DFT-r2SCAN gives Hf2Ag7 (space group I4/mmm) a shear modulus of 37 GPa and a Young's modulus of 100 GPa.
r2SCAN+rVV10 gives Be2NiO4 (beryllium nickel oxide) (space group R-3m) a shear modulus of 69 GPa and a Young's modulus of 170 GPa.